First-principles data

crystal, symmetry, case, functional, remark, result, lab value
orthorhombic IrCu₂Al₄, "Cmmm, orthorhombic", P = 4.5 GPa, GGA-PBEsol, -, mean atomic volume 13.9 Å³ per atom, -
hexagonal Fe₃ZnGe₂, "P6/mmm, hexagonal", -, r²SCAN, doubtful, mean atomic volume 14.7 Å³ per atom, -
rhombohedral SrBiFeNbO₆, "R3, rhombohedral", -, PET-OMat-S (machine-learned potential), doubtful: the cell is unstable against strain in DFT, bulk modulus B0 83 GPa, -
orthorhombic Sb₂SO₆, "Ccce, orthorhombic", lattice parameters set to Sb₂SeO₆ values, SCAN, -, strong-absorption onset (α = 10 μm⁻¹) 3.229 eV; R(589 nm) 18.72 %; refractive index at 589 nm 2.525; extinction coefficient at 589 nm 0.000; refractive index at 193 nm 2.010; extinction coefficient at 193 nm 1.783, -
orthorhombic Ca₃Y, "Cmmm, orthorhombic", -, GAM, -, D(E) averaged from about 0.2 eV below to about 0.2 eV above EF 1.837 states/eV per atom; average band velocity magnitude at EF 1.758 10⁵ m/s, -
hexagonal NbRuSi, "P6̄2m, hexagonal", -, mBEEF, -, computed energy band gap 0.00 eV, "NbRuSi (TiFeSi type, oI36, Ima2): band gap = 0 eV (a metal, no gap)"
SnGeO4, I41/amd, -, r²SCAN, -, Debye characteristic temperature from elastic data 540.1 K, -
orthorhombic Mo₃WTe₈, "Imm2, orthorhombic", -, MS2, -, computed energy band gap 0.87 eV, -
orthorhombic CsKMgPb, "Amm2, orthorhombic", -, HSE, doubtful: the gap is so narrow that the bands may be crossed or inverted, computed energy band gap 0.07 eV, -
C20H10N2, P-1, at 1.5 GPa, PET-OMAD-S+D3(BJ) (machine-learned potential), without LO-TO splitting, highest Γ-point phonon frequency 3129 1/cm, -
LuTeF, Cmcm, -, r²SCAN+D3(BJ), -, mean atomic volume 23.1 Å³ per atom, -
Cs2SO3, P-3m1, -, PET-OMAD-S (machine-learned potential), -, bulk modulus B0 19 GPa, -